Compound, Symmetry, System, Functional, Remark, Result
Ni-terminated δ-Ni2Si(100) with Mg substituted for one Ni atom 4.4 Å below the surface, -, "crystal axes b, a, c in order of increasing length", BEEF-vdW on rescaled rev-vdW-DF2 geometries, the same calculation in rev-vdW-DF2 missed its lab check on pure metals; the clean slab may be magnetic, "ΔE for host + Mg(s) → host with Mg replacing one Ni + Ni(s, ferromagnetic) 0.99 eV"
amorphous 3:2:1 indium-gallium-zinc oxide, -, "In atom (bonded to 5 O and 1 H; to 6 O without the defect; 2.27 Å from the defect) at an O vacancy holding one H (charge +1; as H on metal; the missing O was bonded to 3 In and 1 Ga; nearest metals Ga at 2.1 Å, In at 2.2 Å, In at 2.3 Å, In at 2.6 Å and Zn at 3.6 Å)", HSE06 on r2SCAN geometries, "such values missed their lab check, which had only other elements; a learned potential made the glass", C_Q(¹¹⁵In) 228 MHz
hydroxylated α-cristobalite SiO2(101) with 4.9 single silanols per nm², -, "reaction O-Mo(NMe2)3* + H2O → O-Mo(NMe2)2(OH)* + HNMe2 (co-reactant's ligand exchange; following O-H* + Mo(NMe2)4 → O-Mo(NMe2)3* + HNMe2; the grafted Mo is bonded to one O of the surface), cell cross-section 1.63 nm² parallel to the surface", ωB97M-V//r2SCAN+rVV10, r2SCAN+rVV10 missed its lab check on barriers; a lower path may exist, "surface reaction barrier from the adsorbed reactant, E_act 0.24 eV; TS energy vs. separated reactants -0.34 eV"
gas-phase reaction W(OEt)5 → WH(OEt)4 + MeCHO, -, -, r2SCAN-D4//PBE0-D3(BJ), not checked against measurements, ΔH_298K for the reaction 180.8 kJ/mol
P42/nmc tetragonal Hf0.5Zr0.5O2 containing 12.5% lanthanum and 12.5% niobium on the metal sites, -, "relaxed lattice parameters and positions (zero stress), one Hf12Zr12La4Nb4O64 SQS, no configurational averaging", PBEsol, "the same calculation in r2SCAN+rVV10 missed its lab check; the tetragonal cell is distorted, and is tetragonal only on average", "⟨ε^S⟩, static relative permittivity 41.6; lowest principal low-frequency permittivity at constant strain, electronic plus ionic 26.6; second-largest principal static permittivity at constant strain 46.6; maximum principal value of the clamped static dielectric tensor (constant strain) 51.5"
cubic BN, -, "magnesium substituting for boron (Mg_{B}), charge -1, atom: B with 4 N at 1.50 to 1.59 Å, 2.6 Å from the defect", r2SCAN, -, net Bader charge on B in the ground state 2.20 e; change in B Bader charge relative to the perfect crystal 0.01 e
rhombohedral Zn7Ta6, No. 166, after r2SCAN structural relaxation, LAK, -, vF (Fermi-surface average) 3.62 ×10⁵ m/s
monoclinic Ga2O3, -, "chromium substituting for gallium (Cr_{Ga}), charge 0, spin 3/2, on the Ga site with 6 O at a mean 2.00 Å, about Cs symmetry, nucleus: Ga with 4 O at 1.83 to 1.87 Å, 3.34 Å from the atom with the most spin, mean of 2 alike", HSE06, the isotropic part lacks core polarization, gallium-69 hyperfine parameter along the principal axis of weakest coupling 6.68 MHz; middle principal value of A(⁶⁹Ga) by magnitude 6.97 MHz; principal value of A(⁶⁹Ga) with the greatest magnitude 9.18 MHz
molybdenum–tungsten neutral-atom pair in isolation, -, "lowest-energy electronic solution found, vs. two non-interacting atoms", scalar-relativistic r2SCAN, "not checked against measurements; lacks spin-orbit coupling, which matters here", pair potential V(r) at r = 1.1 Å 127.4 eV; pair potential V(r) at r = 1.2 Å 74.65 eV; pair potential V(r) at r = 1.3 Å 42.41 eV; pair potential V(r) at r = 1.4 Å 22.65 eV; pair potential V(r) at r = 1.5 Å 10.72 eV; pair potential V(r) at r = 1.6 Å 3.731 eV
W-doped Σ7 (0001) twist grain boundary in hcp Ru, -, 1.33 nm² per solute atom, PBEsol, only its sign in r2SCAN was checked against measurements, "Rice-Wang change in work of separation per solute atom, solute at its most stable site on either fracture surface (negative if embrittling) -0.20 eV"
aqueous cleavage of the Si-O bond of Si(CH3)3-OSi(OH)3 (a cluster model of a silylated oxide or low-k film) by water (helped by H2PO4⁻), -, "direct mechanism with no adduct intermediate, 3 additional explicit waters, etchant concentration 1 mol/L", B3LYP-D4/C-PCM, this method missed its lab check, ΔG at 25 °C from the lower to the upper of the two points defining the ωB97M-V barrier 104.6 kJ/mol
diamond-cubic Ge, -, "defect pair of an oxygen interstitial and substitutional sulfur (O_{i}–S_{Ge}), at the measured lattice, charge 0, C1 symmetry, atom: the defect's O, with 2 Ge as neighbours", r2SCAN, -, largest principal self-force constant with all other atoms frozen 36.6 eV/Å²; self-force constant along the middle principal axis with the rest of the lattice frozen 8.27 eV/Å²; self-force constant along the softest principal axis with the rest of the lattice frozen 0.93 eV/Å²
third transition state in the aqueous cleavage of the Si-O bond of SiF3-OB(OH)3⁻ (a cluster model of borosilicate glass) by water, -, "3 further explicit waters, in pure water, associative path; at this point: H transfer", B3LYP-D4/C-PCM, -, Si(central)–O(leaving) bond length 1.681 Å; magnitude of the unstable-mode frequency 651 1/cm
zinc-blende GaAs, No. 216, "boron substituting for gallium (B_{Ga}), in the q = 0 charge state", r2SCAN, "such values missed their lab check, which had only other elements; one k-point can split like atoms by about 0.3 eV", "initial-state EB(defective) − EB(pristine) for Ga 2p, averaged over 11 atoms 3.9 Å from the defect center 0.06 eV"
orthorhombic OsTiSi, No. 46, "r²SCAN meta-GGA geometry, axes labelled b, a, c from longest to shortest", r2SCAN + Boltzmann transport with a constant relaxation time, this method missed its lab check on Hall coefficients for a constant mean free path; a component's sign depends on the scattering that is assumed; so anisotropic that a polycrystal's value can lie far from the mean, ordinary Hall coefficient for B ∥ a and ωcτ ≪ 1 at 295 K (RH < 0 for electrons) -4.41 ×10⁻¹⁰ m³/C; ordinary Hall coefficient for B ∥ b and ωcτ ≪ 1 at 295 K (RH < 0 for electrons) 5.51 ×10⁻¹⁰ m³/C; normal Hall coefficient at 295 K in a weak magnetic field parallel to c (negative for n-type conduction) -2.37 ×10⁻¹⁰ m³/C; orientationally averaged weak-field ordinary Hall coefficient at 295 K -0.424 ×10⁻¹⁰ m³/C
interstitial O in a non-crystalline In-Ga-Zn mixed oxide (In:Ga:Zn = 5:1:6 by moles of metal), -, "site forming a peroxide in charge state 0, one O bonded to Ga (1.88 Å) and Zn (1.98 Å), the other to two Zn (1.98 and 2.01 Å), Fermi level at the CBM, relative to ½O2", HISS, "a learned potential made the glass; not checked against measurements, and a related check on crystals missed; one site in one model; includes a lasting rearrangement of the glass", E_f (q = -2) -1.63 eV
helium–vanadium neutral-atom pair in isolation, -, "helium projectile, vanadium target at rest, energies in the laboratory system, classical scattering by the repulsive branch of the lowest state identified", scalar-relativistic r2SCAN, not checked against measurements, nuclear stopping power per unit atomic number density at 108 eV 18.0 eV Å²; nuclear stopping power per unit atomic number density at 324 eV 25.1 eV Å²; nuclear stopping power per unit atomic number density at 1079 eV 31.7 eV Å²; nuclear stopping power per unit atomic number density at 3236 eV 30.5 eV Å²
gaseous Nb(CH3O)5, -, 10 Pa in a N2 background of 100 Pa, unimolecular rate theory on PBE0-D3(BJ), the same calculation in ωB97M-V missed its lab check on main-group rates; faster routes may be missing, "log10 of the total unimolecular decomposition rate constant in s⁻¹ at 100 °C, one-step channels -12.3; log10 of the total unimolecular decomposition rate constant in s⁻¹ at 200 °C, one-step channels -6.4; log10 of the total unimolecular decomposition rate constant in s⁻¹ at 300 °C, one-step channels -3.0; log10 of the total unimolecular decomposition rate constant in s⁻¹ at 400 °C, one-step channels -0.7; T_dec (total one-step unimolecular decomposition rate = 0.01 s⁻¹) 340 °C"
ilmenite polymorph of SrTiO3, -, at zero stress, PBEsol, not checked against measurements; the ilmenite-type cell's phonons weren't tested, ΔE vs. perovskite 590.3 meV per formula unit
gaseous WCl6, -, name: tungsten hexachloride, binary-encounter-Bethe (BEB) theory on Hartree-Fock orbitals with an ωB97M-V threshold, not checked against measurements; Hartree-Fock's electronic state may differ from DFT's, 12 eV total electron ionisation (EI) cross-section 0.243 Å²; 15 eV total electron ionisation (EI) cross-section 2.15 Å²; 20 eV total electron ionisation (EI) cross-section 7.29 Å²; 30 eV total electron ionisation (EI) cross-section 14.5 Å²; 50 eV total electron ionisation (EI) cross-section 20.4 Å²; 70 eV total electron ionisation (EI) cross-section 21.5 Å²
zincite (ZnO), -, "vacancy on the zinc sublattice (V_{Zn}), charge 0, spin 1, about Cs symmetry, nucleus: Zn with 4 O at 1.93 to 2.01 Å, 2.01 Å from the atom with the most spin, mean of 2 alike", r2SCAN on HSE06 geometries, the isotropic part lacks core polarization, a_iso(⁶⁷Zn) -9.60 MHz; ⁶⁷Zn anisotropic hyperfine constant b (A∥ = a + 2b) 1.24 MHz
hydroxylated rutile SnO2(110) at terminal and bridging OH coverages of 4.7 and 4.7 per nm², -, "reaction O-H* + SnCl4 → O-SnCl3* + HCl (first ligand exchange), cell cross-section 1.29 nm² parallel to the surface", r2SCAN+rVV10, not checked against measurements; sensitive to the slab's thickness, "adsorption energy before reaction (negative if bound) -1.06 eV; energy change on going from the separated reactants to the separated products 0.15 eV; energy of the separated products relative to the separated reactants, at the best site found -0.06 eV; reaction energy from separated reactants to adsorbed products, before desorption -0.34 eV; ΔE_des of the gaseous product 0.49 eV"
gas-phase reaction Ti(OtBu)4 + NH3 → Ti(NH2)(OtBu)3 + tBuOH, -, -, transition-state theory on PBE0-D3(BJ), not checked against measurements; the saddle lies below the separated products; the barrier from the reactants' complex may be much higher, log10 of the effective first-order rate constant in s⁻¹ for 100 Pa of coreactant at 200 °C -5.9; log10 of the effective first-order rate constant in s⁻¹ for 100 Pa of coreactant at 300 °C -4.6; log10 of the effective first-order rate constant in s⁻¹ for 100 Pa of coreactant at 400 °C -3.6
hexagonal Pt2LuB, No. 180, after r2SCAN structural relaxation, HSE06, -, vF (Fermi-surface average) 3.81 ×10⁵ m/s
CH2C(O)O adsorbed on the Rh(211) surface, -, -, rev-vdW-DF2, this method missed its lab check, "ΔE_form with CH4, H2O and H2 gases as the energy reference 1.88 eV"
amorphous In-Ga-Zn oxide (In:Ga:Zn = 1:1:4), -, "Zn atom (bonded to 4 O; 2.87 Å from the defect) at interstitial H (charge -1; as a hydroxyl; nearest metals Zn at 2.2 Å, Zn at 2.3 Å, In at 2.5 Å, Zn at 2.7 Å and Zn at 2.9 Å)", LAK on r2SCAN geometries, "such values missed their lab check; a learned potential made the glass; metals trap two of the electrons, and in HSE06 such forms are almost never as stable as charge +1; includes a lasting rearrangement of the glass", ⁶⁷Zn NMR quadrupolar coupling parameter C_Q 38.6 MHz
"thermal ALD of PtSi on Si-terminated PtSi(011) (axes b < a < c) from PtF6, then SiCl4, then H2", -, "doses: 10 Pa for 2 s then 100 Pa for 10 s then 100 Pa for 10 s, with 5 s purges", a mean-field microkinetic model on r2SCAN+rVV10//rev-vdW-DF2 (worse than guessing on published processes), "this model missed its lab check; saturation is unsure, as dense layers rebuild the surface; no growth of PtSi; that may be false, as this functional puts deposition too far uphill; a gap in growth may be false, as a full layer can jam in the model", net growth per cycle (GPC) of Pt at 300 °C 0.00 atoms/nm²; net growth per cycle (GPC) of Si at 300 °C 0.00 atoms/nm²
Pd on W's site in free-standing monolayer 2H-WS2, -, -, r2SCAN+rVV10 with spin–orbit coupling, such values missed their lab check, (+1/0) CTL above the VBM 0.09 eV; (+1/0) CTL below the CBM 1.62 eV; absolute (+1/0) transition level (vacuum level = 0) -5.63 eV; (0/−1) CTL above the VBM 1.21 eV; (0/−1) CTL below the CBM 0.50 eV; absolute (0/-1) transition level (vacuum level = 0) -4.51 eV
the gas-phase dissociative ionization e⁻ + SiF(OH) → Si(OH) + F⁺ + 2 e⁻, -, -, B2GP-PLYP-D3(BJ)//ωB97X-D3(BJ), not checked against measurements, "Eth (thermochemical, 0 K) 23.84 eV"
intermediate of the gas-phase reaction Al(CH3CH(CH3)O)(CH3)2 + Si(OH)3(Si(OH)3) → Al(Si(OH)3)(CH3)2 + Si(OH)3(OCH(CH3)2), -, "singlet, whose only reacting bonds are the old Al-O and the new Si-O; second reactant: a molecular model of an oxygen vacancy, which is an Si-Si bond; surface modeled: silica", ωB97M-V//ωB97X-D3(BJ), not checked against measurements, H − H(separated reactants) at 298 K -87.5 kJ/mol
the gas-phase dissociative electron attachment e⁻ + AlHFCl → AlHF⁻ + Cl, -, -, r2SCAN-D4//ωB97X-D3(BJ), not checked against measurements, "Eth (thermochemical, 0 K) 3.87 eV"
monoclinic Sn2Cu5Te7, No. 5, "r2SCAN-relaxed structure, b < c < a", r2SCAN with spin–orbit coupling + Boltzmann transport with a constant mean free path, "the same calculation in r2SCAN missed its lab check; without dispersion, so weakly bound layers or chains may lie too far apart", orientationally averaged weak-field ordinary Hall coefficient at 295 K 20.2 ×10⁻¹⁰ m³/C